| Crystal | Space group | Functional | Shear modulus of elasticity [GPa] | Modulus of elasticity in tension [GPa] |
|---|---|---|---|---|
| Co3NiIr2 | Pm | DFT (r2SCAN) | 106 | 278 |
| Ge2 Mo1 N4 | Imma, orthorhombic | DFT (r2SCAN) | 130 | 330 |
| In2AsP | I-42d | DFT (r2SCAN) | 32 | 81 |
| Cu1 Mg1 S3 Sc1 | R3m, rhombohedral | DFT (r2SCAN) | 37 | 95 |